We ran PBEsol on HSE06 geometries on the (B_C + Cl_C) complex in 4H-carborundum in P6_3mc (4H polytype, charge -1, spin 1/2, on the hexagonal site of C and the quasi-cubic site of C, about C1 symmetry, nucleus: Si with 4 C at 1.88 to 1.90 Å and 1 Si at 2.65 Å, 2.65 Å from the atom with the most spin) (remark: rough, as it's sensitive to the k-mesh; the isotropic part lacks core polarization) and found that its Fermi-contact hyperfine coupling a for silicon-29 is -34.4 MHz and its ²⁹Si anisotropic hyperfine parameter b (with A∥ = a + 2b) is -1.43 MHz.